r²SCAN+rVV10 with HSE06 band edges predicts that a hexagonal Zn(10-10)/rhombohedral ZnPdF6(01-12) Schottky contact (remark: this method failed a lab check: a barrier's change between two metals on one substrate) has a Schottky barrier Φ_n of 0.63 eV and a Schottky barrier Φ_p of 3.27 eV.
r²SCAN with HSE06 band edges predicts that K deposited on diamond(110) (remark: this method failed its lab check) has a Schottky barrier Φ_n of 3.64 eV and a Schottky barrier Φ_p of 1.65 eV.
r²SCAN+rVV10 with HSE06 band edges gives a cubic Ni(111)/cubic GeTe(111) Schottky contact (remark: this method failed a lab check: a barrier's change between two metals on one substrate) a Schottky barrier Φ_n of 0.13 eV and a Schottky barrier Φ_p of 0.15 eV.
r²SCAN+rVV10 with HSE06 band edges gives a cubic Al(110)/cubic AlP(110) Schottky contact (remark: this method failed a lab check: a barrier's change between two metals on one substrate) a Schottky barrier Φ_n of 0.72 eV and a Schottky barrier Φ_p of 1.55 eV.
r²SCAN+rVV10 with HSE06 band edges gives a rhombohedral Ni3Se2(10-11)/hexagonal CdS(10-10) Schottky contact (remark: this method failed a lab check: a barrier's change between two metals on one substrate) a Schottky barrier Φ_n of 0.61 eV and a Schottky barrier Φ_p of 1.58 eV.
r²SCAN with HSE06 band edges gives VB deposited on Cd2SeTe(001) (remark: this method failed its lab check) a Schottky barrier Φ_n of -0.10 eV and a Schottky barrier Φ_p of 1.19 eV.
r²SCAN+rVV10 with HSE06 band edges gives a hexagonal ThNi2(10-10)/tetragonal InGaP2(100) [zincblende (110)] Schottky contact (remark: this method failed a lab check: a barrier's change between two metals on one substrate) a Schottky barrier Φ_n of 0.57 eV and a Schottky barrier Φ_p of 1.21 eV.
r²SCAN with HSE06 band edges predicts that V3Si deposited on Si(001), with interfacial Ca (remark: this method failed its lab check) has a Schottky barrier Φ_n of 0.41 eV and a Schottky barrier Φ_p of 0.71 eV.
r²SCAN with HSE06 band edges gives ScPt3 deposited on Ge(111) (remark: this method failed its lab check) a Schottky barrier Φ_n of 0.72 eV and a Schottky barrier Φ_p of -0.07 eV.
r²SCAN with HSE06 band edges gives TiGe2 deposited on BAs(001) (remark: this method failed a lab check: a barrier's change between two contacts on one III–V crystal; this method failed a lab check: a barrier's change between two nitrides or other such compounds on Si or Ge) a Schottky barrier Φ_n of 1.17 eV and a Schottky barrier Φ_p of 0.60 eV.
r²SCAN with HSE06 band edges gives C49-TiSi2 deposited on Si(001), with interfacial La (remark: this method failed its lab check) a Schottky barrier Φ_n of 0.07 eV and a Schottky barrier Φ_p of 1.05 eV.
r²SCAN+rVV10 with HSE06 band edges gives the Td-WTe2/1L-PtSe2 junction (remark: this method failed a lab check: a barrier's change between two contacts, against spectra) a Schottky barrier Φ_n of 0.758 eV and a Schottky barrier Φ_p of 0.984 eV.
r²SCAN+rVV10 with HSE06 band edges gives a W(110) [Im-3m]/tetragonal CuInSe2(101) Schottky contact (remark: this method failed a lab check: a barrier's change between two metals on one substrate) a Schottky barrier Φ_n of 0.00 eV and a Schottky barrier Φ_p of 0.74 eV.
r²SCAN with hybrid band edges predicts that a-Ca0.9La0.1O1.05 on a GaN substrate (remark: a learned potential made the glass; this method failed a lab check: barrier for electrons) has a conduction-edge offset (Ca0.9La0.1O1.05 minus GaN) of 1.195 eV.
r²SCAN with HSE06 band edges gives ZrW2 deposited on GaN(000-1) (remark: this method failed its lab check) a Schottky barrier Φ_n of 1.15 eV and a Schottky barrier Φ_p of 2.00 eV.
r²SCAN with HSE06 band edges predicts that Ir2Si deposited on Si(111) (remark: this method failed its lab check) has a Schottky barrier Φ_n of 0.80 eV and a Schottky barrier Φ_p of 0.31 eV.
r²SCAN with HSE06 band edges predicts that WN deposited on Si(001) (remark: this method failed its lab check) has a Schottky barrier Φ_n of 0.76 eV and a Schottky barrier Φ_p of 0.36 eV.
r²SCAN with HSE06 band edges predicts that Y2In deposited on 6H-SiC(000-1) (remark: this method failed its lab check) has a Schottky barrier Φ_n of 2.09 eV and a Schottky barrier Φ_p of 0.82 eV.
r²SCAN with HSE06 band edges gives Ta2Si deposited on Si(001), with interfacial Al (remark: this method failed its lab check) a Schottky barrier Φ_n of 0.42 eV and a Schottky barrier Φ_p of 0.70 eV.
r²SCAN with HSE06 band edges predicts that Ti3Pt5 deposited on Ge(001) (remark: this method failed its lab check) has a Schottky barrier Φ_n of 0.44 eV and a Schottky barrier Φ_p of 0.22 eV.
r²SCAN with HSE06 band edges gives HfGa3 deposited on SiGe(110) (remark: this method failed its lab check) a Schottky barrier Φ_n of 0.67 eV and a Schottky barrier Φ_p of 0.37 eV.
r²SCAN with HSE06 band edges gives VNi2 on Ge(001) (remark: this method failed its lab check) a Schottky barrier Φ_n of 0.56 eV and a Schottky barrier Φ_p of 0.09 eV.
r²SCAN+rVV10 with HSE06 band edges gives a cubic Rh2P(100)/monoclinic Ba2Bi2O5(100) Schottky contact (remark: this method failed a lab check: a barrier's change between two metals on one substrate) a Schottky barrier Φ_n of 0.76 eV and a Schottky barrier Φ_p of 1.97 eV.
r²SCAN with HSE06 band edges gives Os deposited on GaN(10-10) (remark: this method failed its lab check) a Schottky barrier Φ_n of 1.42 eV and a Schottky barrier Φ_p of 1.74 eV.
r²SCAN with HSE06 band edges gives NiSi2 deposited on Si(001), with interfacial La (remark: this method failed its lab check) a Schottky barrier Φ_n of -0.06 eV and a Schottky barrier Φ_p of 1.18 eV.
r²SCAN with HSE06 band edges gives VSb2 deposited on Ge(110) (remark: this method failed its lab check) a Schottky barrier Φ_n of 0.47 eV and a Schottky barrier Φ_p of 0.19 eV.
r²SCAN+rVV10 with HSE06 band edges gives a tetragonal Nb5Ge3(211)/rhombohedral MgAl2Se4(0001) Schottky contact (remark: this method failed a lab check: a barrier's change between two metals on one substrate) a Schottky barrier Φ_n of 0.23 eV and a Schottky barrier Φ_p of 1.73 eV.
r²SCAN with HSE06 band edges predicts that Li deposited on β-Ga2O3(001) (remark: this method failed its lab check) has a Schottky barrier Φ_n of -0.11 eV and a Schottky barrier Φ_p of 4.29 eV.
r²SCAN+rVV10 with HSE06 band edges gives monolayer MoTe2 on Tl(10-10) (remark: this method failed a lab check: a barrier's change between two contacts, against spectra) a Schottky barrier Φ_n of 0.345 eV and a Schottky barrier Φ_p of 1.031 eV.
r²SCAN+rVV10 with HSE06 band edges predicts that a cubic HoTl(110)/orthorhombic GeS(001) Schottky contact (remark: this method failed a lab check: a barrier's change between two metals on one substrate; 4f levels left out) has a Schottky barrier Φ_n of 0.78 eV and a Schottky barrier Φ_p of 0.90 eV.
r²SCAN+rVV10 with HSE06 band edges gives the NbSe2/1L-GaTe junction (remark: this method failed a lab check: a barrier's change between two contacts, against spectra) a Schottky barrier Φ_n of 1.653 eV and a Schottky barrier Φ_p of 0.469 eV.
r²SCAN+rVV10 with HSE06 band edges predicts that an orthorhombic NiSb2(110)/rhombohedral KPrTe2(0001) Schottky contact (remark: this method failed a lab check: a barrier's change between two metals on one substrate; 4f levels left out) has a Schottky barrier Φ_n of 1.62 eV and a Schottky barrier Φ_p of -0.01 eV.